First-principles data

formula, system, functional, remark, initial-state O 1s core-level shift (CLS) from the mean O binding energy in the defect-free film [eV], "ΔE_B(O 1s, initial state) with respect to the same site in the defect-free cell [eV]"
low-density amorphous InGaZnO4 (5.24 g/cm³), "O atom (bonded to 2 In, 1 Ga and 1 Zn; 2.60 Å from the defect) at an O vacancy (charge +2; the missing O was bonded to 2 In and 2 Zn; nearest metals In at 2.4 Å, Zn at 2.4 Å, Zn at 2.5 Å, In at 2.7 Å and Ga at 3.4 Å)", r2SCAN, "not checked against measurements; a learned potential made the glass; without the cell's charged background, about 0.2 eV higher per unit of positive charge; with the core hole its sign may differ", 0.58, 0.41